| Crystal | Case | Theory | Remark | Tail-group tilt (from surface normal) [°] |
|---|---|---|---|---|
| bare rutile GeO2(110) | ordered monolayer of the sulfonic acid C18H38O3S (R-SO3H → RSO3* + H*, R = octadecyl, H* on a surface anion), 2.8 molecules per nm², 1 per cell | rev-vdW-DF2 | this kind of calculation missed its lab check; sensitive to the slab's thickness; such tilts were far too large | 59 |
| clean rhodium (111) surface | ordered monolayer of the phosphonic acid C6H7O3P (R-PO(OH)2 → RPO3H* + ½ H2, R = phenyl), 3.22 molecules per nm², 1 per cell | rev-vdW-DF2 | this kind of calculation missed its lab check; such tilts were far too large | 31 |